First-principles data

rev-vdW-DF2 gives the reaction Cu(CH₃CH(CH₃)NC(CH₂)NCH(CH₃)CH₃)* → Cu* + CH₃CH(CH₃)NC(CH₂)NCH(CH₃)CH₃* on Al/Cu-terminated η2-CuAl(001) (axes b < c < a) a Cu-N distance in the transition state (breaking bond) of 2.70 Å, a magnitude of the transition state's imaginary frequency (rigid slab) of 57 cm-1, a net Bader charge on the adsorbate in the transition state of -1.82 e and a zero-point correction to the forward barrier of -0.04 eV.